DFT results

We ran LDA on Ruddlesden-Popper Sr5Ti4O13 ((001) film clamped to the lattice of SrVO3, space group Ccce, the ideal Ruddlesden-Popper cell's axes a ≤ b) (remark: the same calculation in r2SCAN+rVV10 missed its lab check; r2SCAN+rVV10 missed a lab check of how strain shifts anatase's soft mode) and found that its soft-mode frequency (E ∥ a) is 137 cm-1, its soft TO mode frequency for E ∥ b is 137 cm-1, its ω$_{soft}$ (E ∥ c) is 196 cm-1, its proportion of the ionic dielectric response along a arising from the soft phonon is 0.17, its soft-mode dielectric strength normalised to the sum over all polar phonons (E ∥ b) is 0.17 and its soft-mode share of the c-axis lattice permittivity is 0.76.
We ran scalar-relativistic r²SCAN on an isolated pair of neutral Al and I atoms (lowest electronic state found) and found that its energy of the highest occupied orbital at an internuclear distance of 0.25 Å is -4.50 eV, its energy of the highest occupied orbital at an internuclear distance of 0.3 Å is -5.33 eV, its energy of the highest occupied orbital at an internuclear distance of 0.35 Å is -1.71 eV, its energy of the highest occupied orbital at an internuclear distance of 0.4 Å is -1.78 eV, its energy of the highest occupied orbital at an internuclear distance of 0.45 Å is -2.20 eV and its energy of the highest occupied orbital at an internuclear distance of 0.5 Å is -2.44 eV.
We ran r²SCAN on an In atom (bonded to 6 O; 3.35 Å from the defect) at an O vacancy (charge 0; the missing O was bonded to 2 In and 2 Ga; nearest metals In at 2.0 Å, In at 2.0 Å, Ga at 2.1 Å, Ga at 2.5 Å and Ga at 3.1 Å) in amorphous In-Ga oxide (In:Ga = 1:5) (remark: not checked against measurements; a learned potential made the glass; with the core hole its sign may differ) and found that its initial-state contribution to the In 1s binding energy shift from the average over In atoms in the defect-free film is -0.04 eV and its In 1s binding energy shift without final-state effects, relative to the same atom in the absence of the defect is -0.10 eV.
When the reaction Te (adatom) + Si (top layer) → Te (top layer) + Si (adatom) (an adatom's exchange into the top layer) on clean Si(001)-2×1 at an in-plane strain of +1.5% (2.44 nm² cell) is calculated with RPBE//r²SCAN+rVV10 (remark: not checked against measurements; a bare dimer is flat rather than buckled in some state; on this stretched face a flat dimer may be lower), the net energy change on reaction, ΔE is 0.87 eV and the ΔE$_{r}$ to the product at the lowest-energy site found is 0.56 eV.
When the transition state in the aqueous cleavage of the Ti-N bond of Ti(OH)3-NHTi(OH)3 (a cluster model of the oxidised surface of a nitride of Ti) by OH⁻ (3 further explicit waters, etchant at 1 mol/L, hydrolysis; at this point: Ti-N breaks and H transfer) is calculated with B3LYP-D4/C-PCM, the d(Ti–N) for the bond to the leaving group is 3.224 Å and the imaginary frequency (absolute value) is 81 cm-1.
When gaseous CoOCl2 (name: dichlorooxocobalt) is calculated with ωB97M-V//ωB97X-D3(BJ), the Cl 3p contribution to the orbital from which the electron is removed in vertical ionisation is 80 %, the O 2p contribution to the orbital from which the electron is removed in vertical ionisation is 14 %, the Co 3d contribution to the orbital from which the electron is removed in vertical ionisation is 6 % and the root-mean-square (RMS) radius of the orbital from which the electron is removed in vertical ionization is 2.2 Å.
When the O-O pair (O$_\text{i}$–O$_\text{i}$) in baddeleyite-type HfO$_{2}$ (charge -1, spin 1/2, about C1 symmetry, nucleus: Hf with 8 O at 2.06 to 2.31 Å, 2.09 Å from the atom with the most spin) is calculated with HSE (remark: this charge is never the stable one; the isotropic part lacks core polarization), the ¹⁷⁷Hf principal hyperfine coupling constant (smallest in magnitude) is -27.2 MHz, the ¹⁷⁷Hf A-tensor eigenvalue of intermediate magnitude is -27.7 MHz and the ¹⁷⁷Hf HFC principal value A$_{ii}$ (greatest in magnitude) is -29.3 MHz.
We ran CCSD(T)//ωB97X-D3(BJ) on the gas-phase dissociative ionization e⁻ + GaBr3(C2H4) → GaBr3 + C2H4⁺ + 2 e⁻ (remark: not checked against measurements) and found that its thermodynamic threshold energy at 0 K is 10.84 eV.